Computed values

Compound & Space group & System & Method & Result \\
\hline
HoGaO3 & Pnma & - & r²SCAN & average phonon frequency of the Ho atoms 137 1/cm; average phonon frequency of the Ga atoms 243 1/cm; average phonon frequency of the O atoms 442 1/cm \\
Gd$_{2}$Si$_{2}$O$_{7}$ & P$\bar{1}$, #2 & at 300 K & r²SCAN & frequency at which the normalised accumulated lattice thermal conductivity for 100 nm crystallites reaches 50% 70 1/cm; frequency at which the normalised accumulated lattice thermal conductivity for 100 nm crystallites reaches 90% 248 1/cm \\
Pb$_{3}$Cd$_{3}$(BO$_{3}$)$_{4}$ & P6$_{3}$/m, #176 & - & r²SCAN & static dielectric constant κ 31.3 \\
Hf$_{2}$Si & I4/mcm, #140 & Si 2p core level, reference: silicon, in space group 227 & r²SCAN & core-level binding energy referenced to the Fermi level 98.22 eV; core-level binding energy shift -0.57 eV; initial-state core-level shift -0.38 eV; core-level shift due to final-state effects -0.19 eV \\